First-principles data

| Formula | Symmetry | Case | Method | Result |
|---|---|---|---|---|
| VIr6Rh | #123 | - | HSE06 | mean density of states in a window of roughly ±0.4 eV centred on EF 0.686 states/eV per atom |
| Mg15CuSi8 | Cm | - | PBEsol | mean density of states in a window of roughly ±0.4 eV centred on EF 0.257 states/eV per atom |
| Ti5NbC2N4 | #156 | - | vdW-DF-cx | mean density of states in a window of roughly ±0.4 eV centred on EF 0.343 states/eV per atom |
| La3InSn3 | #2 | neutral La vacancy (8-fold site), 28 atoms/cell | r²SCAN | mean density of states in a window of roughly ±0.4 eV centred on EF 0.607 states/eV per atom |
| Zr2InN | P63/mmc | Sn substituting for In, 1 in 8 | HSEsol | mean density of states in a window of roughly ±0.4 eV centred on EF 0.316 states/eV per atom |
| LaNiO3 | #167 | substitutional Pb on the Ni site, substituted fraction x = 1/8 | HSE06 | mean density of states in a window of roughly ±0.4 eV centred on EF 0.155 states/eV per atom |
| Ba2LaIrO6 | #148 | - | PBEsol | mean density of states in a window of roughly ±0.4 eV centred on EF 0.406 states/eV per atom; spin polarization near the Fermi level -44.53 %; largest single-site spin moment (m_max) 0.936 μB |
| TiAlTa2C4 | #10 | - | HSE06 | mean density of states in a window of roughly ±0.4 eV centred on EF 0.166 states/eV per atom |
| B20 PtAl | #198 | substitutional Co on the Al site, substituted fraction x = 1/16 | HSE06 | mean density of states in a window of roughly ±0.4 eV centred on EF 0.232 states/eV per atom; spin polarization near the Fermi level 11.07 %; total spin magnetic moment of the cell 2.391 μB; largest single-site spin moment (m_max) 2.526 μB |
| Ba5InSi2 | #140 | neutral Si vacancy, 32 atoms/cell | r2SCAN+rVV10 | mean density of states in a window of roughly ±0.4 eV centred on EF 0.764 states/eV per atom |
| LaYP2 | #123 | neutral La vacancy, 32 atoms/cell | N12 | mean density of states in a window of roughly ±0.4 eV centred on EF 0.398 states/eV per atom |
| Ti5Ta3C4 | #8 | - | HSE06 | mean density of states in a window of roughly ±0.4 eV centred on EF 0.415 states/eV per atom |